Simulation summary

bare amorphous HfO2, MoO2Cl2 adsorbed on a full inhibitor layer of aniline (bound by aniline → C6H6N* + H*; 1.7 per nm²), 1.19 nm² cell, gas at 10 Pa by transition-state theory on HSE06-D3(BJ)//r2SCAN+rVV10 (remark: not checked against measurements; one patch of a glass that a learned potential made; with estimated vibrations) -> lg θ_eq for molecular adsorption at 400 °C, with no reactions considered -0.4
clean W(110) surface, tricarbonyl(cycloheptatriene)molybdenum adsorbed on a full inhibitor layer of aniline (bound by aniline → C6H6N* + ½ H2; 2.7 per nm²), less one molecule per cell,, at a gas pressure of 10 Pa, in a 1.48 nm² simulation cell by transition-state theory on optB88-vdW//r2SCAN+rVV10 (remark: not checked against measurements; with estimated vibrations) -> lg θ_eq for molecular adsorption at 250 °C, with no reactions considered -4.1
clean Cu(111) surface, (2,4-dimethylpentadienyl)(ethylcyclopentadienyl)ruthenium adsorbed on a full inhibitor layer of acetylacetone (enol) (bound by Hacac → C5H7O2* + ½ H2; 2.7 per nm²), less one molecule per cell,, at a gas pressure of 10 Pa, in a 1.48 nm² simulation cell by transition-state theory on optB88-vdW//r2SCAN+rVV10 (remark: not checked against measurements; with estimated vibrations) -> lg θ_eq for molecular adsorption at 250 °C, with no reactions considered -3.3
a-SiO₂ with a surface OH coverage of 4.1 per nm², bis(1-dimethylamino-2-propoxo)nickel adsorbed on a full inhibitor layer of (dimethylamino)trimethylsilane (bound by SiMe3(NMe2) + H* → SiC3H9* + C2H7N; 2.8 per nm²), less one molecule per cell,, at a gas pressure of 10 Pa, in a 1.45 nm² simulation cell by transition-state theory on ωB97M-V//r2SCAN+rVV10 (remark: not checked against measurements; one patch of a glass that a learned potential made; the slab has a lower form; with estimated vibrations) -> lg θ_eq for molecular adsorption at 250 °C, with no reactions considered -5.8
clean TiN(100) surface, MoCl5 adsorbed on a full inhibitor layer of octylphosphonic acid (bound by OctPO3H2 → PC8H18O3* + ½ H2; 5.0 per nm²), at a gas pressure of 10 Pa, in a 1.78 nm² simulation cell by transition-state theory on r2SCAN+rVV10 (remark: not checked against measurements; the adsorbed precursor is ionized, so this holds only at about one per cell; with estimated vibrations) -> lg θ_eq for molecular adsorption at 400 °C, with no reactions considered -4.5
clean Ru(0001) surface, HfCl4 adsorbed on a full inhibitor layer of imidazole (bound by imidazole → C3H3N2* + ½ H2; 4.4 per nm²), at a gas pressure of 10 Pa, in a 1.57 nm² simulation cell by transition-state theory on optB88-vdW//r2SCAN+rVV10 (remark: not checked against measurements; with estimated vibrations) -> lg θ_eq for molecular adsorption at 250 °C, with no reactions considered 0.0